At the r²SCAN+rVV10 level, initially bare Cu(100), after adsorbing 11.8 H per nm² (1.01 nm² cell) (remark: from a provisional projection) shows a mean ICOHP of the intact back bonds to Cu before the modification (surface Cu bonded to 2 H of the added atoms) of -0.91 eV and a mean ICOHP of the intact back bonds to Cu after the modification (surface Cu bonded to 2 H of the added atoms) of -0.70 eV.